Calculated properties

1. monoclinic HfO₂ (P2₁/c, No. 14), hydrogen-zirconium pair (Hᵢ–Zr_Hf), charge +1, atom: Zr with 7 O at 2.04 to 2.30 Å, part of the defect: r2SCAN ΔSCF (remark: such values missed their lab check, which had only other elements) Zr 3d initial-state CLS vs. Zr_Hf (q = 0) 0.34 eV